Calculated properties

Li₉Fe₆VP₈O₃₂ (Pm) / r2SCAN+U / modulus of rigidity: 52 GPa / Young's modulus E: 131 GPa